Simulation summary

We ran r²SCAN+U and HSE06 on FeTi<sub>4</sub>(PO<sub>4</sub>)<sub>6</sub> (space group No. 2) and found that its ν of the strongest IR band is 947 cm^-1, its intensity of the strongest infrared line is 6296 km/mol, its infrared intensity sum is 53249 km/mol and its maximum polar-mode LO frequency ω<sub>LO</sub> is 1291 cm^-1. We ran r²SCAN+rVV10 and r²SCAN on InAlS3 (space group Cmc21) and found that its ν of the strongest IR band is 474 cm^-1, its intensity of the strongest infrared line is 548 km/mol, its infrared intensity sum is 2152 km/mol and its maximum polar-mode LO frequency ω<sub>LO</sub> is 524 cm^-1. We ran r2SCAN meta-GGA on Lu2Ti2O7 (space group C2/m) and found that its ν of the strongest IR band is 621 cm^-1, its intensity of the strongest infrared line is 2958 km/mol, its infrared intensity sum is 13551 km/mol and its maximum polar-mode LO frequency ω<sub>LO</sub> is 947 cm^-1. When La<sub>3</sub>CuO<sub>6</sub> (space group No. 36) is calculated with r²SCAN and HSE06, the ν of the strongest IR band is 280 cm^-1, the intensity of the strongest infrared line is 1446 km/mol, the infrared intensity sum is 7776 km/mol and the maximum polar-mode LO frequency ω<sub>LO</sub> is 595 cm^-1. When YInSe2 (space group R3m) is calculated with r²SCAN+rVV10 and r²SCAN, the ν of the strongest IR band is 149 cm^-1, the intensity of the strongest infrared line is 798 km/mol, the infrared intensity sum is 1433 km/mol and the maximum polar-mode LO frequency ω<sub>LO</sub> is 232 cm^-1. We ran r2SCAN meta-GGA on BaLaCuO<sub>3</sub> (space group No. 63) and found that its ν of the strongest IR band is 320 cm^-1, its intensity of the strongest infrared line is 804 km/mol, its infrared intensity sum is 3710 km/mol and its maximum polar-mode LO frequency ω<sub>LO</sub> is 710 cm^-1. We ran r²SCAN+U and HSE06 on Mg<sub>2</sub>Cr<sub>2</sub>O<sub>7</sub> (space group No. 2) and found that its ν of the strongest IR band is 813 cm^-1, its intensity of the strongest infrared line is 1038 km/mol, its infrared intensity sum is 7781 km/mol and its maximum polar-mode LO frequency ω<sub>LO</sub> is 1065 cm^-1. We ran r²SCAN+U and HSE06 on MnNbO3F (space group P21/m) and found that its ν of the strongest IR band is 576 cm^-1, its intensity of the strongest infrared line is 1718 km/mol, its infrared intensity sum is 5763 km/mol and its maximum polar-mode LO frequency ω<sub>LO</sub> is 997 cm^-1. When Ti<sub>3</sub>V<sub>2</sub>O<sub>9</sub> (space group No. 15) is calculated with r²SCAN+U and HSE06, the ν of the strongest IR band is 289 cm^-1, the intensity of the strongest infrared line is 3103 km/mol, the infrared intensity sum is 25123 km/mol and the maximum polar-mode LO frequency ω<sub>LO</sub> is 834 cm^-1. We ran r²SCAN+U and HSE06 on SrFe12O19 (space group P63/mmc) and found that its ν of the strongest IR band is 428 cm^-1, its intensity of the strongest infrared line is 5701 km/mol, its infrared intensity sum is 31134 km/mol and its maximum polar-mode LO frequency ω<sub>LO</sub> is 716 cm^-1. We ran r²SCAN+U and HSE06 on alluaudite NaMnFe<sub>2</sub>(PO<sub>4</sub>)<sub>3</sub> and found that its ν of the strongest IR band is 925 cm^-1, its intensity of the strongest infrared line is 2771 km/mol, its infrared intensity sum is 17140 km/mol and its maximum polar-mode LO frequency ω<sub>LO</sub> is 1182 cm^-1. When LiAlSi (space group F-43m) is calculated with r2SCAN meta-GGA, the ν of the strongest IR band is 375 cm^-1, the intensity of the strongest infrared line is 1404 km/mol, the infrared intensity sum is 1449 km/mol and the maximum polar-mode LO frequency ω<sub>LO</sub> is 419 cm^-1. We ran r²SCAN+rVV10 and r²SCAN on MgAl2Te3Se (space group P1) and found that its ν of the strongest IR band is 277 cm^-1, its intensity of the strongest infrared line is 346 km/mol, its infrared intensity sum is 2162 km/mol and its maximum polar-mode LO frequency ω<sub>LO</sub> is 364 cm^-1. We ran r²SCAN+U and HSE06 on Cs<sub>4</sub>CaNi<sub>3</sub>F<sub>12</sub> (space group No. 166) and found that its ν of the strongest IR band is 392 cm^-1, its intensity of the strongest infrared line is 1491 km/mol, its infrared intensity sum is 3924 km/mol and its maximum polar-mode LO frequency ω<sub>LO</sub> is 478 cm^-1. When melilite-type Ho<sub>2</sub>Be<sub>2</sub>SiO<sub>7</sub> is calculated with r2SCAN meta-GGA, the ν of the strongest IR band is 929 cm^-1, the intensity of the strongest infrared line is 1611 km/mol, the infrared intensity sum is 9340 km/mol and the maximum polar-mode LO frequency ω<sub>LO</sub> is 1108 cm^-1. We ran r²SCAN+rVV10 and r²SCAN on In(NH<sub>3</sub>)(NH<sub>2</sub>)F<sub>2</sub> (space group No. 14) and found that its ν of the strongest IR band is 3448 cm^-1, its intensity of the strongest infrared line is 400 km/mol, its infrared intensity sum is 3670 km/mol and its maximum polar-mode LO frequency ω<sub>LO</sub> is 3515 cm^-1. We ran r²SCAN+U and HSE06 on V<sub>3</sub>O<sub>7</sub> (trivanadium heptoxide) (space group No. 15) and found that its ν of the strongest IR band is 467 cm^-1, its intensity of the strongest infrared line is 1597 km/mol, its infrared intensity sum is 14448 km/mol and its maximum polar-mode LO frequency ω<sub>LO</sub> is 1101 cm^-1. We ran r²SCAN+U and HSE06 on AgFeV<sub>2</sub>O<sub>7</sub> (space group No. 2) and found that its ν of the strongest IR band is 741 cm^-1, its intensity of the strongest infrared line is 2827 km/mol, its infrared intensity sum is 13921 km/mol and its maximum polar-mode LO frequency ω<sub>LO</sub> is 1046 cm^-1. When Ca<sub>3</sub>GeN<sub>3</sub> (space group No. 148) is calculated with r2SCAN meta-GGA, the ν of the strongest IR band is 584 cm^-1, the intensity of the strongest infrared line is 1959 km/mol, the infrared intensity sum is 6824 km/mol and the maximum polar-mode LO frequency ω<sub>LO</sub> is 681 cm^-1. We ran r²SCAN+U and HSE06 on Nd<sub>2</sub>NiMnO<sub>6</sub> double perovskite and found that its ν of the strongest IR band is 443 cm^-1, its intensity of the strongest infrared line is 1252 km/mol, its infrared intensity sum is 8966 km/mol and its maximum polar-mode LO frequency ω<sub>LO</sub> is 682 cm^-1. We ran r²SCAN+rVV10 and r²SCAN on Ag<sub>3</sub>NbTe<sub>2</sub>S<sub>2</sub> (space group No. 35) and found that its ν of the strongest IR band is 390 cm^-1, its intensity of the strongest infrared line is 205 km/mol, its infrared intensity sum is 425 km/mol and its maximum polar-mode LO frequency ω<sub>LO</sub> is 399 cm^-1. When K<sub>2</sub>ReF<sub>6</sub> (potassium hexafluororhenate(IV)) (space group No. 164) is calculated with r²SCAN and HSE06, the ν of the strongest IR band is 530 cm^-1, the intensity of the strongest infrared line is 868 km/mol, the infrared intensity sum is 1725 km/mol and the maximum polar-mode LO frequency ω<sub>LO</sub> is 602 cm^-1. We ran r²SCAN+U and HSE06 on NiV2O6 (space group C2/m) and found that its ν of the strongest IR band is 552 cm^-1, its intensity of the strongest infrared line is 4824 km/mol, its infrared intensity sum is 11006 km/mol and its maximum polar-mode LO frequency ω<sub>LO</sub> is 1004 cm^-1. When SrB<sub>2</sub>O<sub>4</sub> (strontium metaborate) (space group No. 14) is calculated with r2SCAN meta-GGA, the ν of the strongest IR band is 779 cm^-1, the intensity of the strongest infrared line is 1026 km/mol, the infrared intensity sum is 5736 km/mol and the maximum polar-mode LO frequency ω<sub>LO</sub> is 1221 cm^-1. We ran r2SCAN meta-GGA on Ca<sub>3</sub>ZnAl<sub>4</sub>O<sub>10</sub> (space group No. 29) and found that its ν of the strongest IR band is 782 cm^-1, its intensity of the strongest infrared line is 871 km/mol, its infrared intensity sum is 11038 km/mol and its maximum polar-mode LO frequency ω<sub>LO</sub> is 938 cm^-1. We ran r2SCAN meta-GGA on durangite (NaAl(AsO<sub>4</sub>)F) and found that its ν of the strongest IR band is 830 cm^-1, its intensity of the strongest infrared line is 564 km/mol, its infrared intensity sum is 4230 km/mol and its maximum polar-mode LO frequency ω<sub>LO</sub> is 966 cm^-1. We ran r2SCAN meta-GGA on Cs<sub>4</sub>KLiGa<sub>2</sub>F<sub>12</sub> (space group No. 166) and found that its ν of the strongest IR band is 481 cm^-1, its intensity of the strongest infrared line is 1147 km/mol, its infrared intensity sum is 3829 km/mol and its maximum polar-mode LO frequency ω<sub>LO</sub> is 567 cm^-1. When NiAsO4 (space group I41md) is calculated with r²SCAN+U and HSE06, the ν of the strongest IR band is 528 cm^-1, the intensity of the strongest infrared line is 1090 km/mol, the infrared intensity sum is 4250 km/mol and the maximum polar-mode LO frequency ω<sub>LO</sub> is 784 cm^-1. We ran r²SCAN+U and HSE06 on CaMoF<sub>6</sub> (space group No. 148) and found that its ν of the strongest IR band is 514 cm^-1, its intensity of the strongest infrared line is 1352 km/mol, its infrared intensity sum is 2824 km/mol and its maximum polar-mode LO frequency ω<sub>LO</sub> is 663 cm^-1. When In2SiS3 (space group P-1) is calculated with r²SCAN+rVV10 and r²SCAN, the ν of the strongest IR band is 493 cm^-1, the intensity of the strongest infrared line is 613 km/mol, the infrared intensity sum is 2524 km/mol and the maximum polar-mode LO frequency ω<sub>LO</sub> is 579 cm^-1. When Na<sub>3</sub>ErCl<sub>6</sub> (space group No. 14) is calculated with r²SCAN+rVV10 and r²SCAN, the ν of the strongest IR band is 233 cm^-1, the intensity of the strongest infrared line is 156 km/mol, the infrared intensity sum is 1482 km/mol and the maximum polar-mode LO frequency ω<sub>LO</sub> is 301 cm^-1. We ran r²SCAN+rVV10 and r²SCAN on Ag2MgP2S6 (space group C2/c) and found that its ν of the strongest IR band is 557 cm^-1, its intensity of the strongest infrared line is 836 km/mol, its infrared intensity sum is 3101 km/mol and its maximum polar-mode LO frequency ω<sub>LO</sub> is 585 cm^-1.